Calculated properties

Q: What does PBEsol ΔSCF on r2SCAN+rVV10 geometries give for a surface Si atom (bonded to 2 Si, and to N and Co of the adsorbate; 1.5 Å below the adsorbate-free surface's top heavy atom) beside reacted Co(CO)3(NO) (turned into C3HCoNO4 (with H from the slab, on Si)) on OH/H-terminated Si(100)-(2×1) (one of each per dimer, all OH on the same side of the dimer row) (coverage 0.85 per nm²) (remark: its lab check passed, but had no case like this; the surface is metastable, as it has a lower form; other products may be lower)?
A: The Si 2p3/2 core ionization energy (relative to the vacuum level of the surface with no adsorbate, calibrated using one experimental peak) is 104.56 eV and the ΔE_B(Si 2p3/2) relative to the substrate line is 0.85 eV.

Task: estimate the r2SCAN ΔSCF on r2SCAN+rVV10 geometries result for a surface Si atom (bonded to 3 Ge, and to Ti of the adsorbate; level with the adsorbate-free surface's top heavy atom) beside the adsorbed product of the step Si-H* + TiCl4 → Si-TiCl3* + HCl on Si0.5Ge0.5(100)-(2×1):H with one H per dimer atom (coverage 0.82 per nm²) (remark: its lab check passed, but had no case like this; one random arrangement of the alloy; the product may have lower forms).
Answer: Si 2p3/2 core ionization energy (relative to the vacuum level of the surface with no adsorbate, calibrated using one experimental peak) 103.75 eV, ΔE_B(Si 2p3/2) relative to the substrate line -0.21 eV, Si 2p3/2 initial-state shift vs. the substrate line -0.19 eV and core-hole screening contribution to the Si 2p3/2 BE shift relative to the substrate signal -0.02 eV